Calculated properties

A chlorine–aluminum defect pair (Cl_C–Al_Si) in 4H-SiC (P63mc) (4H polytype, 0 charge state, Si site with 4 C neighbors at 1.89–1.90 Å and C site with 4 Si neighbors at 1.88–1.90 Å) was studied in r2SCAN (remark: such values missed their lab check), where its initial-state C 1s binding-energy shift from the perfect crystal (one atom 2.4 Å from the defect's centre, the lower in value of 2 sorts there) equals -0.51 eV, its initial-state C 1s binding-energy shift from the perfect crystal (mean over 2 atoms 2.4 Å from the defect's centre, the higher in value of 2 sorts there) equals -0.40 eV, its initial-state C 1s binding-energy shift from the perfect crystal (mean over 3 atoms 3.3 Å from the defect's centre) equals 0.44 eV, its initial-state C 1s binding-energy shift from the perfect crystal (one atom 4.0 Å from the defect's centre) equals 0.45 eV, its initial-state C 1s binding-energy shift from the perfect crystal (one atom 4.1 Å from the defect's centre, the lower in value of 2 sorts there) equals 0.01 eV and its initial-state C 1s binding-energy shift from the perfect crystal (one atom 4.1 Å from the defect's centre, the higher in value of 2 sorts there) equals 0.41 eV.